First-principles data

InBNP [P3m1] was studied in SCAN, where its heat of formation equals -0.25 eV atom⁻¹.
Within PBEsol, Sr2ZrTiO6 [Fm-3m] is found to have a frequency of the lowest Γ-point optical mode (negative values denote imaginary frequencies) of -142.8 1/cm, a ⟨ε_∞⟩ of 5.346, a mean long-wavelength refractive index of 2.312 and a linear birefringence (e-ray index minus o-ray index) of 0.000.
zinc blende Si0.5Ge0.5 ((001)-plane biaxial strain: +0.75%) was studied in PBE, where its harmonic mean of the directional hole effective masses equals 0.123 m0, its total energy per atom referenced to zero strain equals 1.128 meV per atom and its mean in-plane normal stress in the tension-positive convention equals 1.055 GPa.
Zr2CN [P4/mmm] (+1.2% [110]/[001] shear strain) was studied in PBEsol, where its N(E) within ~0.4 eV of E_F equals 0.258 states/eV per atom, its total energy per atom referenced to zero strain equals 0.886 meV per atom and its shear stress τ equals 1.937 GPa.